DFT results

Task: estimate the HSE06 on r2SCAN geometries result for an H atom (neighbours Ga at 1.56 Å (which has 3 O); nearest O at 2.78 and 2.80 Å) at an O vacancy holding one H (charge -1; as H on metal; the missing O was bonded to 1 Ga and 3 Zn; nearest metals Ga at 1.8 Å, Zn at 2.6 Å, Zn at 2.6 Å, Zn at 2.7 Å and Ga at 2.8 Å) in amorphous Ga-Zn oxide (Ga:Zn = 1:1) (remark: such values missed their lab check, which had only other elements; a learned potential made the glass; metals trap two of the electrons; includes a lasting rearrangement of the glass).
Answer: ²H quadrupole coupling constant C_Q 0.075 MHz and quadrupolar asymmetry parameter η_Q 0.01

Q: What does LAK on r2SCAN geometries give for an H atom (of a hydroxyl; nearest O at 1.002 and 1.62 Å; its O has Ga at 1.84 Å (which has 4 O), Ga at 1.95 Å (4 O)) at an O vacancy holding two H (charge +2; as one H on metal and a hydroxyl; the missing O was bonded to 3 Ga; nearest metals Ga at 1.8 Å, Ga at 2.1 Å, Ga at 2.1 Å, Ga at 3.1 Å and Ga at 3.6 Å) in non-crystalline In-Ga oxide of metal composition In:Ga = 1:5 (remark: such values missed their lab check, which had only other elements; a learned potential made the glass)?
A: The ²H quadrupole coupling constant C_Q is 0.181 MHz and the quadrupolar asymmetry parameter η_Q is 0.12.

Q: What does r²SCAN give for an H atom (neighbours Ga at 1.62 Å (which has 4 O), Ga at 1.90 Å (5 O); nearest O at 2.44 and 2.44 Å) at interstitial H (charge -1; as H on metal; nearest metals Ga at 1.6 Å, Ga at 1.9 Å, Ga at 2.9 Å, Ga at 3.0 Å and Ga at 3.4 Å) in Ga2O3 (amorphous) (remark: such values missed their lab check, which had only other elements; a learned potential made the glass; usually not the lowest form at this charge; includes a lasting rearrangement of the glass)?
A: The ²H quadrupole coupling constant C_Q is 0.083 MHz and the quadrupolar asymmetry parameter η_Q is 0.10.

Task: estimate the LAK on r2SCAN geometries result for an H atom (of a hydroxyl; nearest O at 1.002 and 1.54 Å; its O has Ga at 1.94 Å (which has 6 O), In at 2.09 Å (4 O)) at interstitial H (charge -1; as a hydroxyl; nearest metals Ga at 2.3 Å, In at 2.6 Å, In at 2.7 Å, Ga at 2.7 Å and Ga at 2.7 Å) in non-crystalline In-Ga oxide of metal composition In:Ga = 1:1 (remark: such values missed their lab check, which had only other elements; a learned potential made the glass; metals trap two of the electrons, and in HSE06 such forms are almost never as stable as charge +1; includes a lasting rearrangement of the glass).
Answer: ²H quadrupole coupling constant C_Q 0.178 MHz and quadrupolar asymmetry parameter η_Q 0.17

Task: estimate the r²SCAN result for an H atom (of a hydroxyl; nearest O at 0.997 and 1.66 Å; its O has Zn at 2.01 Å (which has 4 O), In at 2.10 Å (5 O), In at 2.54 Å (6 O)) at interstitial H (charge +1; as a hydroxyl; nearest metals Zn at 2.3 Å, Zn at 2.5 Å, In at 2.8 Å, In at 2.8 Å and In at 3.0 Å) in non-crystalline In-Zn oxide of metal composition In:Zn = 1:3 (remark: such values missed their lab check, which had only other elements; a learned potential made the glass; includes a lasting rearrangement of the glass).
Answer: ²H quadrupole coupling constant C_Q 0.205 MHz and quadrupolar asymmetry parameter η_Q 0.05

Q: What does LAK on r2SCAN geometries give for an H atom (neighbours Zn at 1.76 Å (which has 3 O), Zn at 1.79 Å (4 O); nearest O at 2.83 and 2.84 Å) at an O vacancy holding one H (charge +1; as H on metal; the missing O was bonded to 2 In and 2 Zn; nearest metals Zn at 1.7 Å, Zn at 1.8 Å, In at 2.5 Å, In at 2.7 Å and Zn at 3.6 Å) in amorphous In-Ga-Zn-O (In:Ga:Zn = 3:1:1) (remark: such values missed their lab check, which had only other elements; a learned potential made the glass)?
A: The ²H quadrupole coupling constant C_Q is 0.050 MHz and the quadrupolar asymmetry parameter η_Q is 0.32.

Task: estimate the HSE06 on r2SCAN geometries result for an H atom (neighbours Zn at 1.64 Å (which has 3 O), In at 1.89 Å (4 O), In at 2.45 Å (4 O); nearest O at 2.66 and 2.93 Å) at an O vacancy holding one H (charge +1; as H on metal; the missing O was bonded to 2 In and 1 Zn; nearest metals Zn at 1.8 Å, In at 2.0 Å, In at 2.3 Å, In at 3.2 Å and Zn at 3.5 Å) in non-crystalline In-Zn oxide of metal composition In:Zn = 1:2 (remark: such values missed their lab check, which had only other elements; a learned potential made the glass).
Answer: ²H quadrupole coupling constant C_Q 0.053 MHz and quadrupolar asymmetry parameter η_Q 0.80

Q: What does LAK on r2SCAN geometries give for an H atom (neighbours Zn at 1.67 Å (which has 4 O), Zn at 1.78 Å (4 O), Zn at 2.18 Å (4 O); nearest O at 2.40 and 2.44 Å) at an O vacancy with one H 2.6 Å away (charge -1; as H on metal; the missing O was bonded to 3 In and 1 Zn; the metals nearest to the vacant site are In at 1.8 Å, Zn at 2.3 Å, In at 2.3 Å, In at 2.6 Å and Zn at 2.8 Å) in amorphous In-Ga-Zn oxide (In:Ga:Zn = 2:1:3) (remark: such values missed their lab check, which had only other elements; a learned potential made the glass; it may ionize in a larger cell; metals trap two of the electrons, and in HSE06 such forms are almost never as stable as charge +1)?
A: The ²H quadrupole coupling constant C_Q is 0.046 MHz and the quadrupolar asymmetry parameter η_Q is 0.81.

Q: What does LAK on r2SCAN geometries give for an H atom (of a hydroxyl; nearest O at 1.002 and 1.71 Å; its O has Ga at 1.89 Å (which has 4 O), Zn at 2.03 Å (4 O), Zn at 2.35 Å (3 O)) at interstitial H (charge -1; as a hydroxyl; nearest metals Ga at 2.5 Å, Zn at 2.5 Å, Zn at 2.5 Å, Zn at 2.6 Å and Ga at 2.7 Å) in amorphous Ga-Zn oxide (Ga:Zn = 2:1) (remark: such values missed their lab check, which had only other elements; a learned potential made the glass; metals trap two of the electrons; includes a lasting rearrangement of the glass)?
A: The ²H quadrupole coupling constant C_Q is 0.187 MHz and the quadrupolar asymmetry parameter η_Q is 0.06.

Q: What does LAK on r2SCAN geometries give for an H atom (neighbours In at 1.85 Å (which has 4 O), In at 1.99 Å (4 O), In at 2.35 Å (4 O); nearest O at 2.44 and 2.61 Å) at an O vacancy with one H 2.5 Å away (charge -1; as H on metal; the missing O was bonded to 4 In; the metals nearest to the vacant site are In at 1.9 Å, In at 2.0 Å, In at 2.0 Å, In at 2.4 Å and In at 3.7 Å) in amorphous In-Ga-Zn-O (In:Ga:Zn = 4:1:1) (remark: such values missed their lab check, which had only other elements; a learned potential made the glass; the structure isn't a minimum in HSE06; it may ionize in a larger cell; metals trap two of the electrons, and in HSE06 such forms are almost never as stable as charge +1; includes a lasting rearrangement of the glass)?
A: The ²H quadrupole coupling constant C_Q is 0.060 MHz and the quadrupolar asymmetry parameter η_Q is 0.36.

Task: estimate the HSE06 on r2SCAN geometries result for an H atom (neighbours In at 2.11 Å (which has 6 O), In at 2.20 Å (5 O), In at 2.40 Å (5 O); nearest O at 2.44 and 2.61 Å) at interstitial H (charge -1; as H on metal; nearest metals In at 2.1 Å, In at 2.2 Å, In at 2.4 Å, In at 2.5 Å and In at 3.2 Å) in In2O3 (amorphous) (remark: such values missed their lab check, which had only other elements; a learned potential made the glass; usually not the lowest form at this charge; includes a lasting rearrangement of the glass).
Answer: ²H quadrupole coupling constant C_Q -0.020 MHz and quadrupolar asymmetry parameter η_Q 0.20

Task: estimate the LAK on r2SCAN geometries result for an H atom (neighbours Ga at 1.62 Å (which has 3 O), Ga at 2.16 Å (5 O); nearest O at 2.55 and 2.60 Å) at an O vacancy holding one H (charge +1; as H on metal; the missing O was bonded to 2 In and 2 Ga; nearest metals Ga at 1.9 Å, Ga at 2.2 Å, In at 2.4 Å, In at 2.4 Å and Zn at 3.5 Å) in amorphous In-Ga-Zn-O (In:Ga:Zn = 2:3:1) (remark: such values missed their lab check, which had only other elements; a learned potential made the glass).
Answer: ²H quadrupole coupling constant C_Q 0.072 MHz and quadrupolar asymmetry parameter η_Q 0.03

Q: What does LAK on r2SCAN geometries give for an H atom (neighbours In at 1.76 Å (which has 4 O); nearest O at 2.60 and 2.62 Å) at an O vacancy holding two H (charge 0; as two H on metals; the missing O was bonded to 2 In and 2 Zn; nearest metals In at 2.0 Å, Zn at 2.0 Å, Zn at 2.2 Å, In at 2.7 Å and Ga at 3.3 Å) in a-InGaZnO4 obtained at a quenching rate of 3 K ps⁻¹ (remark: such values missed their lab check, which had only other elements; a learned potential made the glass)?
A: The ²H quadrupole coupling constant C_Q is 0.054 MHz and the quadrupolar asymmetry parameter η_Q is 0.23.

Q: What does HSE06 on r2SCAN geometries give for an H atom (of a hydroxyl; nearest O at 1.002 and 1.71 Å; its O has Ga at 2.04 Å (which has 5 O), In at 2.17 Å (5 O), In at 2.49 Å (5 O)) at an O vacancy holding two H (charge +2; as one H on metal and a hydroxyl; the missing O was bonded to 3 In and 1 Ga; nearest metals Ga at 2.0 Å, In at 2.1 Å, In at 2.2 Å, In at 2.4 Å and In at 3.6 Å) in non-crystalline In-Ga oxide of metal composition In:Ga = 3:1 (remark: such values missed their lab check, which had only other elements; a learned potential made the glass)?
A: The ²H quadrupole coupling constant C_Q is 0.191 MHz and the quadrupolar asymmetry parameter η_Q is 0.05.

Task: estimate the HSE06 on r2SCAN geometries result for an H atom (of a hydroxyl; nearest O at 0.968 and 2.09 Å; its O has Zn at 2.03 Å (which has 5 O), Zn at 2.20 Å (4 O), In at 2.28 Å (5 O)) at interstitial H (charge +1; as a hydroxyl; nearest metals Zn at 2.5 Å, Zn at 2.6 Å, In at 2.8 Å, In at 2.8 Å and In at 3.2 Å) in amorphous In-Ga-Zn oxide (In:Ga:Zn = 2:1:2) (remark: such values missed their lab check, which had only other elements; a learned potential made the glass; includes a lasting rearrangement of the glass).
Answer: ²H quadrupole coupling constant C_Q 0.294 MHz and quadrupolar asymmetry parameter η_Q 0.01

Q: What does HSE06 on r2SCAN geometries give for an H atom (of a hydroxyl; nearest O at 1.001 and 1.65 Å; its O has Ga at 1.89 Å (which has 5 O), Ga at 2.05 Å (5 O)) at interstitial H (charge +1; as a hydroxyl; nearest metals Ga at 2.4 Å, Ga at 2.4 Å, Zn at 2.6 Å, Zn at 2.7 Å and In at 2.8 Å) in amorphous In-Ga-Zn oxide (In:Ga:Zn = 1:2:1) (remark: such values missed their lab check, which had only other elements; a learned potential made the glass)?
A: The ²H quadrupole coupling constant C_Q is 0.188 MHz and the quadrupolar asymmetry parameter η_Q is 0.09.

Q: What does LAK on r2SCAN geometries give for an H atom (of a hydroxyl; nearest O at 0.988 and 2.45 Å; its O has Zn at 1.98 Å (which has 4 O), In at 2.27 Å (5 O), In at 2.31 Å (5 O); H at 1.59 Å) at two interstitial H from a split H2 (charge 0; as one H on metal and a hydroxyl; the metals nearest to either H are Zn at 1.6 Å, Zn at 2.5 Å, In at 2.6 Å, In at 2.6 Å and In at 2.8 Å) in amorphous In-Ga-Zn-O (In:Ga:Zn = 1:1:2) (remark: such values missed their lab check, which had only other elements; a learned potential made the glass)?
A: The ²H quadrupole coupling constant C_Q is 0.223 MHz and the quadrupolar asymmetry parameter η_Q is 0.02.

Q: What does HSE06 on r2SCAN geometries give for an H atom (neighbours In at 1.82 Å (which has 4 O), Zn at 2.16 Å (4 O); nearest O at 2.61 and 2.64 Å) at interstitial H (charge -1; as H on metal; nearest metals In at 1.8 Å, Zn at 2.2 Å, In at 2.8 Å, In at 3.2 Å and In at 3.2 Å) in amorphous In-Ga-Zn-O (In:Ga:Zn = 10:1:1) (remark: such values missed their lab check, which had only other elements; a learned potential made the glass; usually not the lowest form at this charge; includes a lasting rearrangement of the glass)?
A: The ²H quadrupole coupling constant C_Q is 0.049 MHz and the quadrupolar asymmetry parameter η_Q is 0.17.

Q: What does LAK on r2SCAN geometries give for an H atom (of a hydroxyl; nearest O at 1.022 and 1.55 Å; its O has Zn at 1.93 Å (which has 4 O), Zn at 1.93 Å (4 O)) at interstitial H (charge -1; as a hydroxyl; nearest metals Zn at 2.4 Å, Zn at 2.6 Å, Zn at 2.7 Å, Zn at 2.9 Å and Zn at 3.0 Å) in non-crystalline In-Zn oxide of metal composition In:Zn = 1:5 (remark: such values missed their lab check, which had only other elements; a learned potential made the glass; it may ionize in a larger cell; metals trap two of the electrons, and in HSE06 such forms are almost never as stable as charge +1)?
A: The ²H quadrupole coupling constant C_Q is 0.143 MHz and the quadrupolar asymmetry parameter η_Q is 0.06.

Task: estimate the r²SCAN result for an H atom (neighbours Ga at 1.71 Å (which has 5 O), Ga at 1.82 Å (4 O); nearest O at 2.40 and 2.58 Å) at an O vacancy holding two H (charge 0; as two H on metals; the missing O was bonded to 3 Ga; nearest metals Ga at 1.7 Å, Ga at 1.9 Å, Ga at 2.1 Å, Zn at 2.9 Å and Ga at 3.0 Å) in non-crystalline Ga-Zn oxide of metal composition Ga:Zn = 5:1 (remark: such values missed their lab check, which had only other elements; a learned potential made the glass; the sign means little, as η is near 1).
Answer: ²H quadrupole coupling constant C_Q -0.036 MHz and quadrupolar asymmetry parameter η_Q 0.94

Q: What does r²SCAN give for an H atom (neighbours In at 1.94 Å (which has 5 O), In at 1.97 Å (5 O); nearest O at 2.60 and 2.70 Å) at an O vacancy holding two H (charge +2; as one H on metal and a hydroxyl; the missing O was bonded to 4 In; nearest metals In at 2.1 Å, In at 2.2 Å, In at 2.5 Å, In at 2.6 Å and Ga at 3.6 Å) in non-crystalline In-Ga oxide of metal composition In:Ga = 2:1 (remark: such values missed their lab check, which had only other elements; a learned potential made the glass)?
A: The ²H quadrupole coupling constant C_Q is -0.031 MHz and the quadrupolar asymmetry parameter η_Q is 0.86.

Task: estimate the LAK on r2SCAN geometries result for an H atom (neighbours In at 1.98 Å (which has 5 O), In at 2.08 Å (4 O); nearest O at 2.63 and 2.67 Å) at an O vacancy holding two H (charge +2; as one H on metal and a hydroxyl; the missing O was bonded to 3 In and 1 Zn; nearest metals In at 2.1 Å, In at 2.1 Å, In at 2.6 Å, Zn at 2.9 Å and In at 3.2 Å) in amorphous In-Zn oxide (In:Zn = 2:1) (remark: such values missed their lab check, which had only other elements; a learned potential made the glass).
Answer: ²H quadrupole coupling constant C_Q 0.030 MHz and quadrupolar asymmetry parameter η_Q 0.59